Within DFT-r2SCAN, GdPd5Cd4 in P4/m, no. 83 is found to have a density of 10.62 g/cc, a formation energy ΔEcp relative to the most competing phases of 21 meV atom⁻¹, a cohesive energy per atom of 3.42 eV atom⁻¹ and a DOS at the Fermi level of 0.43 per eV per atom.
LiCeBi2 in P4/nmm was studied in DFT-r2SCAN, where its density equals 8.35 g/cc, its formation energy ΔEcp relative to the most competing phases equals -19 meV atom⁻¹, its cohesive energy per atom equals 3.35 eV atom⁻¹ and its DOS at the Fermi level equals 0.34 per eV per atom.
Within r²SCAN+rVV10, ThRhBi in F-43m, no. 216 is found to have a density of 11.67 g/cc, a formation energy ΔEcp relative to the most competing phases of -198 meV atom⁻¹ and a cohesive energy per atom of 5.87 eV atom⁻¹.
Within DFT-r2SCAN, Mg5Ni3Mn2O9 in P4/mmm is found to have a density of 5.01 g/cc, a formation energy ΔEcp relative to the most competing phases of 102 meV atom⁻¹, a cohesive energy per atom of 5.02 eV atom⁻¹ and a DOS at the Fermi level of 0.04 per eV per atom.
silver(II,III) oxide in Fm-3m, no. 225 was studied in DFT-PBE, where its density equals 5.43 g/cc, its formation energy ΔEcp relative to the most competing phases equals 148 meV atom⁻¹, its cohesive energy per atom equals 2.80 eV atom⁻¹ and its DOS at the Fermi level equals 0.74 per eV per atom.
W3Mn3Be2B in P-62m, no. 189 was studied in DFT-r2SCAN, where its density equals 12.73 g/cc, its formation energy ΔEcp relative to the most competing phases equals 51 meV atom⁻¹, its cohesive energy per atom equals 5.44 eV atom⁻¹ and its DOS at the Fermi level equals 0.11 per eV per atom.
Nb2HgC in P6_3/mmc, no. 194 (non-spin-polarized) was studied in DFT-r2SCAN, where its density equals 10.52 g/cc and its DOS at the Fermi level equals 0.394 per eV per atom.
Within DFT-r2SCAN, Sr2Sc6O3 in I4/mmm, no. 139 is found to have a density of 3.74 g/cc, a formation energy ΔEcp relative to the most competing phases of 453 meV atom⁻¹, a cohesive energy per atom of 4.60 eV atom⁻¹ and a DOS at the Fermi level of 0.81 per eV per atom.
Within DFT-r2SCAN, SrB2C2 in I4/mcm, no. 140 (non-spin-polarized) is found to have a density of 3.72 g/cc and a cohesive energy per atom of 6.25 eV atom⁻¹.
NaMgI3 in C2/m, no. 12 was studied in DFT-r2SCAN, where its density equals 3.99 g/cc, its formation energy ΔEcp relative to the most competing phases equals 39 meV atom⁻¹ and its cohesive energy per atom equals 2.60 eV atom⁻¹.
LiMoP2O7 in C2, no. 5 was studied in r²SCAN+U, where its density equals 3.69 g/cc.
CaAgP in P-62m, no. 189 was studied in DFT-PBE, where its density equals 4.92 g/cc, its formation energy ΔEcp relative to the most competing phases equals -37 meV atom⁻¹, its cohesive energy per atom equals 3.42 eV atom⁻¹ and its DOS at the Fermi level equals 0.00 per eV per atom.
In the lab, CaCO3 (R-3c) shows a cohesive energy of 5.9062 eV per atom (298.15 K, enthalpy of atomisation at 298 K). In the lab, CaCO3 (calcite, R-3c) shows a density of 2.711 g/cm³ (specific gravity). Within DFT-r2SCAN, CaCO3 in P21 is found to have a density of 2.80 g/cc and a cohesive energy per atom of 6.06 eV atom⁻¹.
SrBe(OH)4 in P2_1, no. 4 was studied in r²SCAN+rVV10, where its density equals 3.13 g/cc, its formation energy ΔEcp relative to the most competing phases equals 24 meV atom⁻¹ and its cohesive energy per atom equals 4.58 eV atom⁻¹.
Ta2Co3Ir in P-3m1, no. 164 was studied in DFT-PBE, where its density equals 14.96 g/cc, its formation energy ΔEcp relative to the most competing phases equals 31 meV atom⁻¹, its cohesive energy per atom equals 6.77 eV atom⁻¹ and its DOS at the Fermi level equals 0.73 per eV per atom.
Within r²SCAN+U, BaMnFe3O7 in P3, no. 143 is found to have a density of 4.91 g/cc and a formation energy ΔEcp relative to the most competing phases of 22 meV atom⁻¹.
RbLiMgS2 in I-4m2 was studied in DFT-PBE, where its density equals 2.51 g/cc, its formation energy ΔEcp relative to the most competing phases equals -36 meV atom⁻¹ and its cohesive energy per atom equals 3.37 eV atom⁻¹.
Ti5CrSb2 in I4/mcm, no. 140 was studied in DFT-r2SCAN, where its density equals 6.26 g/cc, its formation energy ΔEcp relative to the most competing phases equals 42 meV atom⁻¹, its cohesive energy per atom equals 4.38 eV atom⁻¹ and its DOS at the Fermi level equals 0.73 per eV per atom.
Within DFT-r2SCAN, Rb4K2Fe2O5 in C2/m, no. 12 is found to have a density of 3.67 g/cc and a cohesive energy per atom of 3.61 eV atom⁻¹.
Within DFT-r2SCAN, Sr2LaTaO6 in I4/m, no. 87 is found to have a density of 6.45 g/cc, a formation energy ΔEcp relative to the most competing phases of 48 meV atom⁻¹ and a cohesive energy per atom of 6.58 eV atom⁻¹.
Within DFT-r2SCAN, RbGaS3 in P2_1/c, no. 14 is found to have a density of 2.95 g/cc, a formation energy ΔEcp relative to the most competing phases of 39 meV atom⁻¹ and a cohesive energy per atom of 3.45 eV atom⁻¹.
Eu2AlGe2 in P4/mbm, no. 127 was studied in DFT-r2SCAN, where its density equals 6.74 g/cc, its formation energy ΔEcp relative to the most competing phases equals 72 meV atom⁻¹, its cohesive energy per atom equals 3.78 eV atom⁻¹ and its DOS at the Fermi level equals 0.88 per eV per atom.
ScMnBi2 in Pmma was studied in DFT-r2SCAN, where its density equals 8.19 g/cc, its formation energy ΔEcp relative to the most competing phases equals 87 meV atom⁻¹, its cohesive energy per atom equals 3.32 eV atom⁻¹ and its DOS at the Fermi level equals 0.33 per eV per atom.
As measured, BaFeO3 (perovskite type) has a density of 6.303 g/cm³ (X-ray cell volume). Within DFT-r2SCAN, 12R-BaFeO3 in R-3m, no. 166 is found to have a density of 6.16 g/cc, a formation energy ΔEcp relative to the most competing phases of -69 meV atom⁻¹ and a cohesive energy per atom of 5.31 eV atom⁻¹.
When Rh2O3 (Pbca) is measured, the density is 8.19 g/cm³ (III, orthorhombic, X-ray density, metastable at room temperature, X-ray diffraction). Within DFT-r2SCAN, rhodium(III) oxide in Pbca, no. 61 is found to have a density of 8.13 g/cc, a formation energy ΔEcp relative to the most competing phases of -33 meV atom⁻¹ and a cohesive energy per atom of 4.77 eV atom⁻¹.
As measured, LiFeO2 (cubic, Fm-3m) has a density of 4.368 g/cm³ (single crystal). lithium iron(III) oxide in I-42d, no. 122 was studied in DFT-PBE, where its density equals 3.55 g/cc, its formation energy ΔEcp relative to the most competing phases equals 2 meV atom⁻¹ and its cohesive energy per atom equals 4.86 eV atom⁻¹.
LiOsWO6 in P312, no. 149 was studied in DFT-r2SCAN, where its density equals 8.62 g/cc and its cohesive energy per atom equals 5.70 eV atom⁻¹.
As measured, ZrBeSi (filled NiAs type, P63/mmc) has a density of 4.95 g/cm³ (X-ray diffraction). ZrBeSi in P-6m2, no. 187 was studied in DFT-r2SCAN, where its density equals 4.88 g/cc, its formation energy ΔEcp relative to the most competing phases equals -104 meV atom⁻¹, its cohesive energy per atom equals 5.50 eV atom⁻¹ and its DOS at the Fermi level equals 0.10 per eV per atom.
LaPd6Al in I4/mmm, no. 139 was studied in DFT-r2SCAN, where its density equals 10.08 g/cc, its formation energy ΔEcp relative to the most competing phases equals 34 meV atom⁻¹, its cohesive energy per atom equals 4.72 eV atom⁻¹ and its DOS at the Fermi level equals 0.25 per eV per atom.
CaZnGe in P6_3/mmc, no. 194 was studied in DFT-r2SCAN, where its density equals 4.56 g/cc, its formation energy ΔEcp relative to the most competing phases equals -86 meV atom⁻¹, its cohesive energy per atom equals 3.10 eV atom⁻¹ and its DOS at the Fermi level equals 0.10 per eV per atom.
K2GdAlTe4 in I-42m, no. 121 was studied in DFT-r2SCAN, where its density equals 4.59 g/cc, its formation energy ΔEcp relative to the most competing phases equals 110 meV atom⁻¹ and its cohesive energy per atom equals 3.50 eV atom⁻¹.
Within r²SCAN+U, Cs2LiMnO4 in Pmn21 is found to have a density of 4.50 g/cc and a formation energy ΔEcp relative to the most competing phases of 42 meV atom⁻¹.